Simulation summary

NaLi2AgSr2S4 [Cm, monoclinic]
functional: r2SCAN
cell volume per atom: 22.1 A^3/atom

Ti2Al [P6_3/mmc, hexagonal]
functional: SCAN+rVV10
ΔEf: -0.34 eV atom⁻¹

ScInN2 [P3m1, trigonal]
functional: PBEsol
ΔEf: -0.89 eV atom⁻¹

Al4AsSb3 [P-4m2, tetragonal]
functional: PBEsol
second-order elastic constant C13: 43.44 GPa
second-order elastic constant C33: 84.38 GPa
second-order elastic constant C44: 38.82 GPa
Poisson's ratio (Hill): 0.274
Vickers hardness HV from an empirical formula: 4.627 GPa
polycrystalline longitudinal sound velocity: 4.889 km/s

Au5Al [Cmmm, orthorhombic]
functional: PBEsol
lowest optical-branch frequency at the BZ center (negative for an imaginary mode): 50.66 cm-1

CaPdGeSi2 [I4mm, tetragonal]
functional: AM05
density of states N(E) averaged over approximately EF ± 0.2 eV: 0.297 states/eV per atom

ScNbV4 [F-43m, cubic]
functional: HSE06
cell volume per atom: 15.7 A^3/atom

Mg3Zn2Se5 [I-4m2, tetragonal]
functional: HSE06
calculated energy gap: 2.95 eV